DFT results

Task: estimate the PET-OMAD-S (machine-learned potential) result for tetragonal Pb1 Se5 Sn4 [No. 139] (-2.4% uniaxial strain along [100]).
Answer: energy relative to the unstrained structure 1.685 meV per atom and uniaxial stress (tension positive) -0.865 GPa

Task: estimate the DFT-PBE result for monoclinic Mo4 Nb3 Ta1 W4 [No. 8] (+3% uniaxial strain along [100], other dimensions held).
Answer: energy relative to the unstrained structure 16.19 meV per atom and uniaxial stress (tension positive) 9.832 GPa

Task: estimate the DFT-PBE result for AuLi5Cl6 [R3] (+2.4% uniaxial strain along [0001]).
Answer: energy relative to the unstrained structure 0.868 meV per atom and uniaxial stress (tension positive) 0.626 GPa

Q: What does revPBE give for CsSnI2Br [P4/mmm] (+0.8% biaxial strain in the (001) plane) (remark: doubtful)?
A: The energy relative to the unstrained structure is 0.730 meV per atom.

Q: What does MACE-MPA-0 (machine-learned potential) give for orthorhombic Ge1 O8 Ti3 [No. 65] (-2.4% biaxial strain in the (010) plane)?
A: The energy relative to the unstrained structure is 22.05 meV per atom and the avg. in-plane stress (+ = tension) is -14.88 GPa.

Q: What does PBE+D3(BJ) give for HfSnS4 [P2/m] (+3% biaxial strain in the (100) plane, other dimensions held)?
A: The energy relative to the unstrained structure is 17.41 meV per atom and the avg. in-plane stress (+ = tension) is 4.044 GPa.

Q: What does DFT-PBE give for orthorhombic Ba3 Hf1 O9 Zr2 [No. 65] (+1% biaxial strain in the (001) plane)?
A: The energy relative to the unstrained structure is 2.823 meV per atom and the avg. in-plane stress (+ = tension) is 3.162 GPa.

Q: What does MACE-MPA-0 (machine-learned potential) give for monoclinic Al8 Ba1 Zr1 [No. 12] (+3.6% uniaxial strain along [010], other dimensions held)?
A: The energy relative to the unstrained structure is 6.644 meV per atom and the uniaxial stress (tension positive) is 2.686 GPa.

Task: estimate the SevenNet-l3i5 (machine-learned potential) result for triclinic Ge1 Mg4 O12 Si2 Sn1 [No. 1] (+2% biaxial strain in the (100) plane, other dimensions held).
Answer: energy relative to the unstrained structure 5.508 meV per atom and avg. in-plane stress (+ = tension) 3.312 GPa

Task: estimate the SevenNet-l3i5 (machine-learned potential) result for a sheet of Ge2SSe (+2% biaxial strain in its plane).
Answer: energy relative to the unstrained structure 3.749 meV per atom and avg. in-plane σ2D (tension > 0) 0.688 N/m

Q: What does GFN1-xTB (tight binding) give for monoclinic ordered In0.5Ga0.5N [No. 8] (+0.5% uniaxial strain along [010])?
A: The energy relative to the unstrained structure is 0.123 meV per atom and the uniaxial stress (tension positive) is 0.533 GPa.

Task: estimate the GFN1-xTB (tight binding) result for monoclinic N6 Ti5 Zr1 [No. 12] (-1.2% uniaxial strain along [010]).
Answer: energy relative to the unstrained structure 0.932 meV per atom and uniaxial stress (tension positive) -3.915 GPa

Task: estimate the PET-OMat-S (machine-learned potential) result for tetragonal Au1 Co1 La2 Sb4 [No. 115] (+1.5% biaxial strain in the (001) plane, other dimensions held).
Answer: energy relative to the unstrained structure 5.154 meV per atom and avg. in-plane stress (+ = tension) 2.050 GPa

Q: What does PET-OMat-S (machine-learned potential) give for Ni2AuSn [P4/mmm] (+2.4% biaxial strain in the (001) plane)?
A: The energy relative to the unstrained structure is 4.514 meV per atom and the avg. in-plane stress (+ = tension) is 1.862 GPa.

Task: estimate the DFT (r2SCAN) result for SnWO5 [Cm] (+1.5% biaxial strain in the (001) plane).
Answer: energy relative to the unstrained structure 4.091 meV per atom and avg. in-plane stress (+ = tension) 3.590 GPa

Q: What does r2SCAN+rVV10 give for orthorhombic Mo3 S4 Se4 Ti1 [No. 25] (+1% biaxial strain in the (010) plane)?
A: The energy relative to the unstrained structure is 2.545 meV per atom and the avg. in-plane stress (+ = tension) is 2.242 GPa.

Q: What does PBE+D3 give for tetragonal ordered AlP0.5As0.5 [No. 115] (+3% shear strain between [001] and [110])?
A: The energy relative to the unstrained structure is 3.446 meV per atom and the shearing stress is 1.684 GPa.

Task: estimate the DFT (r2SCAN) result for monoclinic C2 Hf1 Ta1 [No. 8] (-3% biaxial strain in the (001) plane) (remark: doubtful).
Answer: energy relative to the unstrained structure 48.67 meV per atom

Q: What does PET-OMat-S (machine-learned potential) give for HfZrSi3 [Cc] (-1.2% biaxial strain in the (001) plane)?
A: The energy relative to the unstrained structure is 2.581 meV per atom and the avg. in-plane stress (+ = tension) is -2.060 GPa.

Task: estimate the MACE-MPA-0+D3(BJ) (machine-learned potential) result for rhombohedral ordered Cd0.25Zn0.75O [No. 160] (+1.5% biaxial strain in the (0001) plane, other dimensions held).
Answer: energy relative to the unstrained structure 4.686 meV per atom and avg. in-plane stress (+ = tension) 3.686 GPa

Q: What does GFN1-xTB (tight binding) give for willemite-II Si3N4 [I-43d] (+1.5% biaxial strain in the (111) plane)?
A: The energy relative to the unstrained structure is 6.227 meV per atom and the avg. in-plane stress (+ = tension) is 6.306 GPa.

Q: What does CHGNet 0.3.0 (machine-learned potential) give for hexagonal Mn1 S8 Ta4 [No. 194] (+1.2% biaxial strain in the (0001) plane)?
A: The energy relative to the unstrained structure is 2.386 meV per atom and the avg. in-plane stress (+ = tension) is 1.751 GPa.

Q: What does GFN1-xTB (tight binding) give for 2H-WSe2 [P63/mmc] (-3.6% uniaxial strain along [0001], other dimensions held)?
A: The energy relative to the unstrained structure is 7.509 meV per atom and the uniaxial stress (tension positive) is -4.057 GPa.

Q: What does MACE-MPA-0 (machine-learned potential) give for monoclinic Mo5 Nb2 Ti1 [No. 8] (-2.4% biaxial strain in the (001) plane)?
A: The energy relative to the unstrained structure is 23.47 meV per atom and the avg. in-plane stress (+ = tension) is -9.876 GPa.